* BaAlSiF [P4/nmm], (100) surface, 16.8 Å film: r2SCAN workfunction 3.2 eV
* Sc-Zr-Bi compound ScZrBi, (001) slab, about 8 Å thick (on the ordered crystal's own axes), with Hf for the outermost Sc: HSE12s workfunction 3.5 eV
* Nb-Pt compound Nb₈Pt, (110) slab, about 14 Å thick, with Ti for the outermost Nb: HSE06 workfunction 4.5 eV
* VCr2Mn3 [P4/mmm], (101) surface, 8.0 Å film: PBEsol workfunction 4.2 eV
* hexagonal iron tetraboride(101̄0) surface [P6₃/mmc], 7.4 Å film: r2SCAN workfunction 5.1 eV
* tetragonal Ba-Sc-Au compound BaScAu(100) surface [P4/nmm], 14.5 Å film: HSE06 workfunction 2.5 eV
* monoclinic palladium tin selenide PdSnSe₃ [P2₁/m], atomically thin sheet, 2 layers: v2-sregTM workfunction 5.2 eV
* copper(II) molybdate-III(001) surface, 17.4 Å film: LDA (remark: not the ground state; doubtful: the run may have ended in a false, metastable or unconverged electronic or spin state) workfunction 7.1 eV